Computed values

| crystal | space group | theory | estimated energy separation from the Ce³⁺ 5d state to the conduction band minimum [eV] |
|---|---|---|---|
| RbGdSi(CN2)4 | I-4 | PBEsol, at the ground state's structure | 0.88 |